Calculated properties

| Compound | Symmetry | Case | Functional | Work function [eV] |
|---|---|---|---|---|
| ScFeSi (100) | I4/mmm | 9.6 Å film | DFT-PBEsol | 4.3 |
| SrNiCu2Ga4 | R-3m | (10-10) surface, 4.7 Å film | HSE03 | 3.7 |